DFT results

Compound  Symmetry  System  measured  Theory  Theoretical band gap [eV]
gray antimony (Sb)  -  2 GPa  Sb (amorphous) at ambient pressure: band gap 0.1 eV  r²SCAN  0.00
ordered In₀.₅Al₀.₅Sb  P4̄m2  -  -  HSE06  1.31
B1 strontium monosulfide  -  -  band gap 4.1 eV (298 K)  PBE  2.50
CaAuSb  F4̄3m  in the unit cell of CaAuBi  -  HSE06  0.00